| formula | space group | system | functional | remark | result |
|---|---|---|---|---|---|
| YZrTe4 | P2/m, monoclinic | - | r²SCAN+rVV10 | - | layer-to-layer distance in the crystal 6.65 angstrom; closest interlayer contact distance 3.84 angstrom |
| Hf3O3N2 | Cm, monoclinic | missing Hf atom, Wyckoff position 2a (0.06, 0, 0.69) | r²SCAN with HSE06 band edges | - | number of singly occupied orbitals in the +4 charge state 0.00; number of singly occupied orbitals in the +2 charge state 0.00; number of singly occupied orbitals in the +1 charge state 1; number of singly occupied orbitals in the 0 charge state 0.00; number of singly occupied orbitals in the -3 charge state 1; number of singly occupied orbitals in the -4 charge state 0.00 |
| (0001)-oriented Zr5Sn3Si surface | P6_3/mcm, hexagonal | terminated by a half-occupied layer of Zr2Si over Zr3Sn3 | r2SCAN | - | E_surf 1.71 J m-2 |
| terbium orthotantalate (TbTaO4) | C2/c, monoclinic | Tb on the Ta site | r²SCAN with HSE06 band edges | further charges may be stable; 4f levels left out | transition level ε(-/2-) measured from the VBM 1.57 eV; transition level ε(-/2-) measured down from the CBM 4.13 eV |